DFT results

Crystal; Symmetry; System; Theory; Sphere-integrated magnetic moment of the topmost manganese atoms [μ_B]
Heusler Ir2MnGa; -; (111) surface plane, terminated by half a plane of Ga over Ir; r²SCAN; 3.62
orthorhombic Mn2GeO4 (manganese(II) orthogermanate); #55; (010) surface plane, terminated by O over Mn; r²SCAN+U; 3.84